DFT results

We ran r2SCAN+SOC on a (001)-oriented Ca<sub>8</sub>In<sub>2</sub>Pt surface (C2/m, #12) (6.7 Å thick film) and found that its calculated energy gap is 0.00 eV.

When a (10-10)-oriented Br<sub>3</sub>CsMg surface (P6<sub>3</sub>/mmc, #194) (19.6 Å thick film) is calculated with HISS, the calculated energy gap is 5.90 eV.